{"compound": "diamond cubic silicon", "system": "Na-Au pair (Na_{i}–Au_{Si}), charge +1, spin 1/2, about Cs symmetry, nucleus: Si with 4 Si at 2.35 to 2.36 Å, 3.77 Å from the atom with the most spin, mean of 2 alike", "method": "DD-PBE0 on HSE06 geometries", "remark": "the ground state is unsure", "Voronoi atomic spin population ρ [electrons]": 0.031}
{"compound": "rutile SnO2", "space_group": "P42/mnm", "system": "Ca on Sn's site, charge +1, spin 3/2, about Cs symmetry, nucleus: Sn with 6 O at 1.98 to 2.13 Å, 2.13 Å from the atom with the most spin", "method": "DD-PBE0 on HSE06 geometries", "remark": "the ground state is unsure", "Voronoi atomic spin population ρ [electrons]": -0.007}
{"compound": "ordered Hf0.5Zr0.5O2", "space_group": "Pc", "system": "W-Al pair (W_{Hf}–Al_{Zr}), polar orthorhombic phase, Hf and Zr in alternate (001) planes, charge -2, spin 3/2, about C1 symmetry, nucleus: Zr with 7 O at 2.02 to 2.41 Å, 3.06 Å from the atom with the most spin", "method": "PBEsol on HSE06 geometries", "Voronoi atomic spin population ρ [electrons]": 0.103}
{"compound": "rutile TiO2", "space_group": "P42/mnm", "system": "Ir on Ti's site, charge +3, spin 1, about D2h symmetry, nucleus: Ti with 6 O at 1.84 to 2.10 Å, 3.08 Å from the atom with the most spin, mean of 2 alike", "method": "PBEsol on HSE06 geometries", "remark": "the ground state is unsure", "Voronoi atomic spin population ρ [electrons]": 0.013}
{"compound": "wurtzite aluminum nitride", "system": "Zr-O pair (Zr_{Al}–O_{N}), charge -1, spin 1/2, about Cs symmetry, nucleus: Zr with 1 O at 2.11 Å and 4 N at 2.11 to 2.80 Å, part of the defect and with the most spin", "method": "r2SCAN on HSE06 geometries", "Voronoi atomic spin population ρ [electrons]": 0.488}
{"compound": "HfSiO4", "space_group": "I41/amd", "system": "B on Si's site next to N on O's site, charge -1, spin 1/2, about Cs symmetry, nucleus: O with 1 Si at 1.62 Å and 2 Hf at 2.11 to 2.25 Å, 2.86 Å from the atom with the most spin, mean of 2 alike", "method": "r2SCAN on HSE06 geometries", "Voronoi atomic spin population ρ [electrons]": 0.008}
{"compound": "hafnium dioxide (HfO2)", "space_group": "Pca2_1", "system": "Ti-F pair (Ti_{Hf}–F_{O}), charge -1, spin 1, on the O site with 3 Hf at a mean 2.10 Å, about C1 symmetry, nucleus: Hf with 7 O at 2.06 to 2.29 Å, 3.48 Å from the atom with the most spin", "method": "r2SCAN on HSE06 geometries", "remark": "the electron may be partly the host's own", "Voronoi atomic spin population ρ [electrons]": 0.007}
{"compound": "4H-silicon carbide", "space_group": "P6_3mc", "system": "S-B pair (S_{C}–B_{Si}), 4H polytype, charge 0, spin 1/2, on the hexagonal site of C and the hexagonal site of Si, about Cs symmetry, nucleus: Si with 3 C at 1.83 to 1.84 Å and 1 S at 2.23 Å, with the most spin", "method": "r2SCAN on HSE06 geometries", "remark": "the cell is far too small for this state; sensitive to the k-mesh", "Voronoi atomic spin population ρ [electrons]": 0.142}
{"compound": "zinc-blende InP", "space_group": "F-43m", "system": "O on P's site next to S on P's site, charge +1, spin 1/2, about Cs symmetry, nucleus: In with 4 P at 2.55 to 2.58 Å, 4.39 Å from the atom with the most spin, mean of 2 alike", "method": "r2SCAN on HSE06 geometries", "remark": "this charge is never the stable one", "Voronoi atomic spin population ρ [electrons]": 0.012}
{"compound": "ZrSiO4", "space_group": "I41/amd", "system": "La on Zr's site, charge +1, spin 1, about C1 symmetry, nucleus: Si with 4 O at 1.60 to 1.65 Å, 1.65 Å from the atom with the most spin", "method": "DD-PBE0 on HSE06 geometries", "remark": "the defect's images may have set the spin's place", "Voronoi atomic spin population ρ [electrons]": -0.008}
{"compound": "theta-aluminium oxide", "space_group": "C2/m", "system": "Hf-F pair (Hf_{Al}–F_{O}), charge -1, spin 1/2, on the O site with 3 Al at a mean 1.83 Å and the Al site with 6 O at a mean 1.93 Å, about C1 symmetry, nucleus: Hf with 5 O at 2.07 to 2.38 Å and 1 F at 2.20 Å, part of the defect and with the most spin", "method": "DD-PBE0 on HSE06 geometries", "Voronoi atomic spin population ρ [electrons]": 0.446}
{"compound": "zinc-blende gallium(III) phosphide", "space_group": "F-43m", "system": "Ga-site Ti (Ti_{Ga}), charge 0, spin 1/2, about D2 symmetry, nucleus: P with 4 Ga at 2.36 Å, 5.96 Å from the atom with the most spin, mean of 4 alike", "method": "r2SCAN on HSE06 geometries", "Voronoi atomic spin population ρ [electrons]": -0.002}
{"compound": "wurtzite zinc(II) oxide", "system": "Si-Cu pair (Si_{Zn}–Cu_{Zn}), charge +2, spin 1/2, about C1 symmetry, nucleus: Cu with 3 O at 1.88 to 1.89 Å, part of the defect and with the most spin", "method": "r2SCAN on HSE06 geometries", "Voronoi atomic spin population ρ [electrons]": 0.649}
{"compound": "ZB gallium(III) arsenide", "system": "interstitial W (W_{i}), charge +2, spin 1, about C3v symmetry, nucleus: Ga with 4 As at 2.38 to 2.53 Å and 1 W at 2.69 Å, 2.69 Å from the atom with the most spin, mean of 3 alike", "method": "DD-PBE0 on HSE06 geometries", "Voronoi atomic spin population ρ [electrons]": 0.029}
{"compound": "diamond (carbon)", "system": "O-Al pair (O_{C}–Al_{C}), charge -2, spin 1/2, about C1 symmetry, nucleus: C with 4 C at 1.48 to 1.56 Å, 1.48 Å from the atom with the most spin", "method": "r2SCAN on HSE06 geometries", "Voronoi atomic spin population ρ [electrons]": -0.002}
{"compound": "α-quartz silicon dioxide", "system": "Mg-Hf pair (Mg_{Si}–Hf_{Si}), charge -1, spin 1/2, about C1 symmetry, nucleus: Si with 4 O at 1.58 to 1.62 Å, 4.99 Å from the atom with the most spin", "method": "DD-PBE0 on HSE06 geometries", "remark": "HSE06, which gave the structure, may spread the hole too far", "Voronoi atomic spin population ρ [electrons]": 0.000}